Crystal & Space group & Method & Result \\
\hline
Ba$_2$AuZn$_4$Ge$_3$ & P$\bar{4}$m2 & DFT-r2SCAN & electrons per atom (filled shells, Ba 5p) 6.0; band centre from the Fermi level (filled shells, Ba 5p) -13.68 eV; electrons per atom (filled shells, Au 5d) 9.8; band centre from the Fermi level (filled shells, Au 5d) -4.92 eV; electrons per atom (filled shells, Zn 3d) 10; band centre from the Fermi level (filled shells, Zn 3d) -7.59 eV \\
Sr$_3$CaSb$_2$S & Immm & r2SCAN+rVV10 & bulk over shear modulus 1.60; longitudinal sound speed 4.27 km/s; transverse sound speed 2.50 km/s; mean sound speed 2.77 km/s; Debye temperature 253 K; minimum lattice thermal conductivity 0.49 W/(m K) \\
C$_2$H$_6$KO$_6$P & P2$_1$/c & r2SCAN+rVV10 & electrons per atom (filled shells, P 3p) 1.3; band centre from the valence band top (filled shells, P 3p) -4.63 eV; electrons per atom (filled shells, O 2p) 4.9; band centre from the valence band top (filled shells, O 2p) -2.72 eV \\
BaCaTa$_2$O$_7$ & Immm & DFT-r2SCAN & hole mass (along a) 0.74 m_e; hole mass (along b) 42 m_e \\
RbPb$_2$PuBr$_8$ & P2/m & r2SCAN+U & mean Bader charge (Rb) 0.85 e; mean Bader charge (Pb) 1.25 e; mean Bader charge (Pu) 1.96 e; mean Bader charge (Br) -0.66 e \\
MoPt$_2$Ge$_3$ & Pmc2$_1$ & DFT-r2SCAN & colour CIELAB (L*) 75; colour CIELAB (a*) 1; colour CIELAB (b*) 1; colour CIELAB (C*) 1 \\
Sc$_2$PdSi & Amm2 & DFT-r2SCAN & unscreened plasma energy of free electrons 3.41 eV; least unscreened plasma energy over polarisations 1.82 eV; lowest plasmon 14.19 eV; sunlight absorbed by an opaque piece 45 %; daylight through a 10 nm film 27 %; width of hyperbolic range 0.27 eV \\
Ti$_5$VN$_3$ & Cmmm & DFT-r2SCAN & volume 12 Å³ per atom \\